Computed values

compound  system  method  remark  result
5-layer stack of BN in Ab Ca Bc Ca Ab stacking  sites lettered from the bottom, anions in capitals  optB86b-vdW  not checked against measurements  lattice const. (fixed to the 1L value) 2.510 Å; interlayer binding energy E_b per interface 25.54 meV/Å²; electrostatic potential jump from the vacuum below to the vacuum above 0.0 mV; OOP 2D polarization (positive when pointing up) 0.000 pC/m
8L MoS₂ (AbA BcB CaC AbA BcB CaC AbA BcB stacking)  sites lettered from the bottom, anions in capitals  r²SCAN+rVV10  -  lattice const. (fixed to the 1L value) 3.171 Å; electrostatic potential jump from the vacuum below to the vacuum above -398.3 mV; OOP 2D polarization (positive when pointing up) -3.527 pC/m
AbA–BcB–AbA–BaB stacking configuration of 4-layer WSe₂  sites lettered from the bottom, anions in capitals  r²SCAN+rVV10  -  lattice const. (fixed to the 1L value) 3.303 Å